amorphous InGaZnO4 with one O atom replaced by F, site-averaged by DD-PBE0 (remark: a learned potential made the glass; not checked against measurements; some of the neutral vacancies are shallow in r2SCAN, and may ionise in a larger cell) → Fermi level, counted upwards from the conduction band minimum, at which the ion takes two electrons and parts into a neutral O vacancy and a distant ion (charge +1) 0.18 eV